## Zr1−xHfx (x = 0.75) [P6_3/mmc], random substitutional alloy
r2SCAN results
mixing energy per atom (ΔE_mix): 2.4 meV per atom
regular-solution interaction parameter: 0.013 eV per shared site
density: 11.49 g/cc
excess volume over the linear Vegard interpolation between end members: 0.0 %

## BaIrSbO6 [P312], (10-11) surface, ending in 2 O over Sb, from the bulk band edges
r2SCAN results
ionization energy: 5.6 eV

## TaRuTe4 [Pmn2_1]
r2SCAN+rVV10 results
average volume per atom: 26 Å3/atom

## Ba3YIr2O9(10-10) surface [P6_3/mmc], terminated by 2 Ba (out of Ba2Ir2) over 2 O, 2 O, 2 Ir (out of Ba2Ir2) and 4 O
r2SCAN results
isotropic part of the surface stress tensor (positive for tension): 0.9 N/m

## K2Sn(NH2)6 [R-3], missing K atom (VK)
DD-RSH-CAM results
remark: further charges may be stable
acceptor level (0/-1) above Ev: 2.39 eV
acceptor level (0/-1) below Ec: 3.66 eV

## CuHg2InS4 [Pmn2_1], Mg dopant on an In site (MgIn)
HSE06 results
acceptor level (0/-1) above Ev: 0.03 eV
acceptor level (0/-1) below Ec: 0.69 eV

## Y3Rh2AgIn3(11-20) surface [P-62m], terminated by Y over Rh2Ag
r2SCAN results
electron work function: 3.5 eV

## TiW5(110) surface [Cmmm], terminated by half a plane of Ti over W
r2SCAN results
outward shift δz of outer Ti atoms with respect to mid-slab: -0.16 Å

## delafossite CuGaO2, vacancy-mediated Cu self-diffusion, ion charge: 1, path: the easiest
r2SCAN on a learned potential's paths results
migration energy: 0.98 eV

## Y2Mo4O15 [P2_1/c], Nb dopant on a Mo site (NbMo), Wyckoff position 4e at (0.12, 0.1, 0.16)
r2SCAN with HSE06 band edges results
E_ZPL (electron capture, initial charge 0): 3.24 eV
relaxation energy for electron capture in charge state 0: 1.29 eV
mean phonon energy ħω for electron capture at q = 0: 61 meV
S (Huang–Rhys, lower bound) for e⁻ capture at q = 0: 21.1
classical barrier for nonradiative electron capture in the 0 charge state: 0.73 eV
emission peak energy for radiative electron capture in charge state 0: 1.95 eV

## PdBrCl [P21/c]
r2SCAN+rVV10 results
theoretical Eg (1L): 1.51 eV

## BiSnSbO6 [P-31c], Mn on Sn's site
r2SCAN with HSE06 band edges results
remark: further charges may be stable
number of unpaired electrons (q = 0): 3
number of unpaired electrons (q = -1): 4
number of unpaired electrons (q = -2): 5

## Li2Sr3 [P42/mnm], (101) surface, ending in Li over Sr
r2SCAN results
electron work function: 2.7 eV

## SmZn [Pm-3m], (110) surface, ending in SmZn over SmZn
r2SCAN results
isotropic part of the surface stress tensor (positive for tension): 1.1 N/m

## scheelite-type BaWO4 [I41/a], Cl on O's site
r2SCAN with HSE06 band edges results
number of unpaired electrons (q = +1): 0.00
number of unpaired electrons (q = 0): 1
number of unpaired electrons (q = -1): 0.00

## BN [F-43m], interstitial H next to interstitial H
HSE06 results
association energy (positive means attraction) for (H_i-H_i)^•• from H_i^• + H_i^•: -0.39 eV
association energy (positive means attraction) for (H_i-H_i)^× from H_i^× + H_i^×: 3.57 eV

## Ti3CO2(001) surface [Fddd], terminated by Ti2O2 over Ti2CO and, on the other side, terminated by Ti2CO over Ti2CO
r2SCAN results
avg. surface energy γs: 2.30 J/m2
isotropic part of the mean tensile surface stress: 1.7 N/m

## KCu2NbSe4 [Ama2], W dopant on a Nb site (WNb), at the chemical potential limit most favorable to the defect
r2SCAN+rVV10 with HSE06 band edges results
defect formation energy at mid-gap: 0.60 eV

## Cd2ZnSe2S(100) surface [Cmc2_1], terminated by CdSe over ZnS
r2SCAN+rVV10 results
outward shift δz of outer Se atoms with respect to mid-slab: 0.21 Å
outward shift δz of outer Cd atoms with respect to mid-slab: -0.49 Å

## Ga2Al2As2O9 [Pbam], self-trapped electron
r2SCAN results
energy gain of the trapped state over the delocalized state: 0.58 eV
trap level below the conduction band edge: 2.52 eV
distortion energy E_dist: 1.94 eV

## Co2Ga3(0001) surface [P-3m1], terminated by Ga over Co
r2SCAN results
electron work function: 4.7 eV

## B33 HfNi(001) surface [Cmcm], terminated by HfNi over HfNi
r2SCAN results
outward shift δz of outer Hf atoms with respect to mid-slab: -0.13 Å
outward shift δz of outer Ni atoms with respect to mid-slab: -0.07 Å

## Au3F8 [P2_1/c]
r2SCAN+rVV10 results
saturation magnetization: 0.076 T

## Mg3Au(10-11) surface [P6_3/mmc], terminated by Mg over 2 Mg
r2SCAN results
electron work function: 3.4 eV